Calculated properties

[transition-state theory on optB88-vdW//r2SCAN+rVV10] chlorinated monoclinic HfO2(-111), with 2.3 terminal Cl and 6.9 bridging Cl per nm², reaction Cl* + aniline → NHPh* + HCl, 1.31 nm² cell, gas at 10 Pa (remark: not checked against measurements; includes the strain of a crowded layer): log10 of the rate constant of desorption of the gaseous product in s⁻¹ (250 °C) = 12.9